r2SCAN+rVV10 run on bare rutile GeO2(110), top Ge atom (originally bonded to 5 O) carrying 3 acac (the surface has 3 H on its O atoms), 1.43 nm² cell (remark: crowded by its periodic images; sensitive to the slab's thickness) finished: Bader charge of the Ge atom = 2.62 e, total Bader charge of the ligands = -1.78 e, outward displacement of the Ge atom = 3.39 Å, length of the Ge atom's shortest bond to the surface = 1.86 Å, number of the Ge atom's remaining bonds to the surface = 1
r²SCAN run on ordered Ga0.875Al0.125As [F-43m], Ge_Al, alloy with an ordered atomic arrangement finished: Bader charge of the Ge atom (defect charge +1) = 0.54 e
r²SCAN run on zinc-blende ZnS [F-43m], Ge on Zn's site finished: Bader charge of the Ge atom (defect charge +2) = 1.46 e, Bader charge of the Ge atom (defect charge +1) = 1.08 e, Bader charge of the Ge atom (defect charge 0) = 0.89 e